DFT results

At the GGA-PBE level, neutral Cu at an interstitial site (Cu_i) in altaite (PbTe) (32-atom supercell, Te-rich conditions) (remark: doubtful: it includes the strain energy of another functional's geometry) shows a formation energy of 1.01 eV. According to r²SCAN, a neutral Cu antisite on the Li site (CuLi) (site 2 of 2) in triclinic Li2CuMoWO8 (#1) (pure-element reservoirs, 26-atom supercell) has a formation energy of 3.25 eV. At the PET-OMAD-S (machine-learned potential) level, a neutral missing Si atom (VSi) (next to 4 Si and 8 Ti) in orthorhombic NbTi3Si4 (#47) (pure-element reservoirs, 32-atom supercell) shows a formation energy of 2.10 eV. According to LDA, neutral H at an interstitial site (H_i) in triclinic Sb4SeTe5 (#2) (pure-element reservoirs, 30-atom supercell) (remark: doubtful: it includes the strain energy of another functional's geometry) has a formation energy of 0.75 eV. According to GGA-PBEsol, neutral H at an interstitial site (H_i) in CdI2-type PdTe2 (27-atom supercell, Pd-rich conditions) has a formation energy of 0.82 eV. At the vdW-DF-C09 level, a neutral missing S atom (VS) (site 1 of 2) in hexagonal WSSe (#187) (pure-element reservoirs, 48-atom supercell) (remark: doubtful: it includes the strain energy of another functional's geometry) shows a formation energy of 4.04 eV. At the GGA-PBEsol level, a neutral missing Rh atom (VRh) in tetragonal TaRhCo2 (#123) (pure-element reservoirs, 32-atom supercell) shows a formation energy of 2.91 eV. At the r²SCAN level, a neutral C vacancy (next to 1 Hf and 3 Si) in HfSiC2 (P3m1) (32-atom cell, from the pure elements) shows a formation energy of 2.34 eV.